Simulation summary

Sc4ZrFe5 (P4/mmm), at 6 GPa by AM05 -> magnetic moment per atom 0.30 μB/atom
monoclinic Nb₅Fe (C2/m, #12) by DFT (PBEsol) -> magnetic moment per atom 0.03 μB/atom
cubic MgMnRhPt (F4̄3m, #216) by DFT (PBEsol) -> magnetic moment per atom 1.06 μB/atom
tetragonal RhSi₄O₁₀ (P4/ncc, #130) by LDA+U -> magnetic moment per atom 0.20 μB/atom
tetragonal FeCo₅Li₂ (I4/mmm, #139) by DFT-LDA -> magnetic moment per atom 1.18 μB/atom
isoferroplatinum (FePt₃), uniaxial strain ∥ [111]: +0.8% by DFT (r2SCAN) (remark: not the ground state) -> magnetic moment per atom 1.18 μB/atom [experimental value: unstrained FePt3 (disordered fcc, Fm-3m): saturation moment per atom 1 μB (disordered by cold working, low temperature)]
trigonal CrRhF₆ (P3̄1c, #163) by DFT (r2SCAN) -> magnetic moment per atom 0.38 μB/atom
orthorhombic IrIn₂BiO₈ (Cmmm, #65), (001)-plane biaxial strain: -1.6% by DFT (r2SCAN) -> magnetic moment per atom 0.17 μB/atom
tetragonal MnPt₆In (P4/mmm, #123), +3.6% shear, axes [110] and [001] by DFT (PBEsol) -> magnetic moment per atom 0.50 μB/atom
monoclinic Sr₂RuFeO₆ (C2/m, #12), uniaxial strain ∥ [100]: +0.5% by hybrid DFT (HSE06) -> magnetic moment per atom 0.80 μB/atom
CsFeO2 (Fd-3m) by DFT-LDA (remark: not the ground state) -> magnetic moment per atom 0.72 μB/atom
rhombohedral ScCr₂AlO₆ (R3, #146), uniaxial strain ∥ [0001]: +0.8% by DFT (PBEsol) -> magnetic moment per atom 0.60 μB/atom
Y6FeO12 (R-3) by DFT (r2SCAN) -> magnetic moment per atom 0.21 μB/atom
cubic MgMnF₆ (Fm3̄m, #225), moments alternating up-down-up-down by DFT-LDA -> magnetic moment per atom 0.00 μB/atom
cubic LaCoZn₃ (Pm3̄m, #221), at a pressure of 5 GPa by mTASK -> magnetic moment per atom 0.26 μB/atom
rhombohedral HfZrVS₆ (R3, #146) by rev-vdW-DF2 -> magnetic moment per atom 0.11 μB/atom
rhombohedral Fe₄CoSi₂ (R3̄m, #166) by DFT (PBEsol) -> magnetic moment per atom 1.12 μB/atom
cubic CrGa (Pm3̄m, #221), uniaxial strain ∥ [111]: +1.6% by AM05 -> magnetic moment per atom 0.00 μB/atom
MnZn2Al6 (P-62c) by hybrid DFT (HSE06) -> magnetic moment per atom 0.35 μB/atom
tetragonal chromium mononitride (CrN) (I4/mmm, #139), (110)-plane biaxial strain: -2% by DFT (PBEsol) -> magnetic moment per atom 0.00 μB/atom
TlMnOSe (P4/nmm) by DFT-LDA -> magnetic moment per atom 0.94 μB/atom
monoclinic Fe₁₀CoPd (C2/m, #12), uniaxial strain ∥ [010]: +2% by DFT-LDA -> magnetic moment per atom 2.32 μB/atom
hexagonal cesium vanadium trichloride by hybrid DFT (HSE06) -> magnetic moment per atom 0.60 μB/atom
tetragonal EuMgBi₂ (I4/mmm, #139) by DFT (r2SCAN) -> magnetic moment per atom 1.73 μB/atom